With r2SCAN+rVV10 with HSE06 band edges, we obtain for CuFeO$_{2}$(01$\bar{1}$2) (R$\bar{3}$m) on a MgO(100) (Fm$\bar{3}$m) substrate a VBO (CuFeO$_{2}$ − MgO) of 1.84 eV and a CBO (CuFeO$_{2}$ − MgO) of -3.13 eV.

Calculations on SrAg$_{5}$(10$\bar{1}$0) (P6/mmm) on top of Al$_{2}$O$_{3}$(100) (C2/m) with r2SCAN+rVV10 (remark: this method failed a lab check: work of separation) yield an interface separation energy of 0.733 J/m².

Calculations on Ti$_{5}$Si$_{3}$(10$\bar{1}$0) (P6$_{3}$/mcm) on top of HgCdTe$_{2}$(100) (P$\bar{4}$m2) [zincblende (110)], coincidence cell 2 with r2SCAN+rVV10 (remark: this method failed a lab check: work of separation) yield an interface separation energy of 1.97 J/m².

Calculations on SrGa$_{4}$(112) (I4/mmm) on top of TiSi(001) (Pnma) with r2SCAN+rVV10 yield an interface separation energy of 1.81 J/m², a minimum interfacial distance of 2.29 Å and a contact potential difference of -0.133 eV.